{"compound": "amorphous In-Zn oxide (In:Zn = 1:2)", "system": "O atom (bonded to 3 In and 1 Zn; 2.36 Å from the defect) at an O vacancy with two H 4.3 Å away (charge 0; as two H on metals; the missing O was bonded to 4 In; the metals nearest to the vacant site are In at 2.2 Å, In at 2.7 Å, In at 2.7 Å, In at 2.9 Å and Zn at 3.0 Å)", "method": "LAK on r²SCAN geometries", "remark": "such values missed their lab check; a learned potential made the glass; includes a lasting rearrangement of the glass", "quadrupole coupling C_Q of ¹⁷O [MHz]": 2.13}
{"compound": "RuSi (ruthenium monosilicide)", "space_group": "Pm-3m", "system": "Sb diffusion by exchange with a vacancy, Sb substituting for Ru together with an Ru vacancy as the initial state, whose lowest-energy solute-vacancy complex places Sb on an Si site", "method": "r2SCAN meta-GGA", "remark": "not checked against measurements; may not be converged with the cell's size; the host rearranges differently round the pair and the lone vacancy", "solute-vacancy binding energy (positive if they attract) [eV]": 0.75}
{"compound": "single W adatom on a coherently strained Ag bilayer on a substrate of Mo(110)", "method": "r²SCAN+rVV10", "remark": "not checked against measurements; a lower route may have been missed; the adatom is metastable, as it's lower once it enters or rearranges the surface; it may sink or react before it hops; the added element's arrangement is assumed", "barrier for exchange with a surface atom [eV]": 0.707}
{"compound": "Ga replacing Hf near the interface of an amorphous HfO2 layer on amorphous InGa3Zn2O8", "system": "within a-HfO2, 5.8 Å beyond interface 2, first shell of 7 O", "method": "HSE06 hybrid DFT", "remark": "one site in one model; a metastable level; the glass itself may hold the carrier; includes a wider rearrangement of the stack; this method missed its lab check", "transition level above valence band of amorphous InGa3Zn2O8 (0/-1) [eV]": 0.36, "transition level below conduction band of amorphous InGa3Zn2O8 (0/-1) [eV]": 2.50, "transition level above valence band of amorphous HfO2 (0/-1) [eV]": 0.25, "transition level below conduction band of amorphous HfO2 (0/-1) [eV]": 5.30}